DFT results

HSE06 gives Be1 Pb3 S3 Se1 [Pmmm, #47] a N(E) within ~0.2 eV of E_F of 0.064 states/eV per atom.
r2SCAN predicts that CaTi2In4 [I4/mmm] has a C33 of 121.8 GPa, a C44 of 47.08 GPa, a Poisson's ratio (Hill) of 0.255, a polycrystalline longitudinal sound velocity of 4.569 km/s, a shear sound speed (polycrystalline) of 2.620 km/s and a Debye temperature derived from elastic moduli of 308.6 K.
GLLB-SC predicts that Be1 Cd3 S2 Te2 [Pm, #6] ((001)-plane biaxial strain: -1.5%) has a calculated bandgap energy of 1.02 eV.
mBJ predicts that HfSiO4 (hafnium silicate) [Cmmm, #65] ((010)-plane biaxial strain: +1.2%) has a m_e* of 0.58 m₀.
rVV10 predicts that C1 I2 Se4 [Pna2_1, #33] (at a pressure of 6 GPa) has a m_e* of 0.34 m₀.
optPBE-vdW gives Co1 Hf2 Ni1 Si4 [Pm, #6] a N(E) within ~0.2 eV of E_F of 0.338 states/eV per atom.
HSE06 predicts that In3Ga3Al4P6As4 [Cm] (on the lattice of In3Ga3Al4P6Sb4) has a calculated bandgap energy of 1.14 eV.
PBEsol predicts that Sr2CaSe3 [Cmcm] (+2.25% shear strain between [001] and [010]) has an orientationally averaged effective hole mass (harmonic average) of 0.334 m₀, an E_strain of 1.096 meV atom⁻¹ and a shear stress of 0.546 GPa.